Computed values

When the fluorine-on-oxygen substitutional defect in InGaZnO4 (amorphous, 270 K/ps cooling) (q = +1, Ga–F–In bridging fluoride, 1.91 Å to Ga and 2.15 Å to In) is calculated with r2SCAN (remark: a learned potential made the glass), the highest harmonic frequency from a partial Hessian of the defect atoms only is 438 cm-1 and the net Bader charge of that fluorine atom is -0.78 e.
We ran r2SCAN on substitutional F on the O site in amorphous In-Ga-O (In:Ga = 2:1) (q = +1, Ga–F–In bridging fluoride, 1.92 Å to Ga and 2.24 Å to In) (remark: a learned potential made the glass) and found that its highest harmonic frequency from a partial Hessian of the defect atoms only is 410 cm-1 and its net Bader charge of that fluorine atom is -0.79 e.
When interstitial fluorine in amorphous Ga2O3 (total charge -1, fluoride configuration, F bonded 2.00 Å from one Ga and 2.14 Å from another) is calculated with r2SCAN (remark: a learned potential made the glass), the highest harmonic frequency from a partial Hessian of the defect atoms only is 363 cm-1 and the net Bader charge of that fluorine atom is -0.80 e.
We ran r2SCAN on interstitial O in amorphous In-Ga-Zn-O with an In:Ga:Zn atomic ratio of 1:2:1 (charge -2, as an oxide ion, with O bonded to Ga at 1.87 Å, Zn at 1.90 Å, In at 2.06 Å) (remark: a learned potential made the glass) and found that its highest harmonic frequency from a partial Hessian of the defect atoms only is 608 cm-1 and its net Bader charge of that oxygen atom is -1.26 e.
When substitutional Cl at the O site in amorphous In2O3 (charge +1, as a chloride ion, with Cl bonded to In at 2.50 Å, In at 2.52 Å, In at 2.84 Å) is calculated with r2SCAN (remark: a learned potential made the glass), the highest harmonic frequency from a partial Hessian of the defect atoms only is 286 cm-1 and the net Bader charge of that chlorine atom is -0.65 e.
When F on O's site in amorphous In-Ga-Zn oxide (In:Ga:Zn = 3:2:1) (charge -1, as a fluoride ion, with two electrons trapped near it, with F bonded to Ga at 1.94 Å, In at 2.33 Å, In at 2.52 Å) is calculated with r2SCAN (remark: a learned potential made the glass), the highest harmonic frequency from a partial Hessian of the defect atoms only is 391 cm-1 and the net Bader charge of that fluorine atom is -0.81 e.
We ran r2SCAN on interstitial F in amorphous In-Ga-Zn-O with an In:Ga:Zn atomic ratio of 2:1:3 (charge -1, as a fluoride ion, with F bonded to Ga at 2.00 Å, Zn at 2.05 Å, In at 2.37 Å) (remark: a learned potential made the glass) and found that its highest harmonic frequency from a partial Hessian of the defect atoms only is 433 cm-1 and its net Bader charge of that fluorine atom is -0.81 e.
We ran r2SCAN on F_O in amorphous In-Ga-Zn-O (In:Ga:Zn = 4:2:3) (charge +1, as a fluoride ion, with F bonded to Ga at 1.88 Å, Zn at 2.36 Å, In at 2.47 Å) (remark: a learned potential made the glass) and found that its highest harmonic frequency from a partial Hessian of the defect atoms only is 408 cm-1 and its net Bader charge of that fluorine atom is -0.79 e.